| Formula | Symmetry | Method | Result |
|---|---|---|---|
| PbCaK2F6 | P21/c, #14 | DFT-r2SCAN | nearest neighbours (Ca–F) 2.25 Å; nearest neighbours (Pb–F) 2.43 Å; nearest neighbours (K–F) 2.64 Å |
| TaHgCsCl6 | P312, #149 | r2SCAN+rVV10 | mean electron mass 5.80 m_e |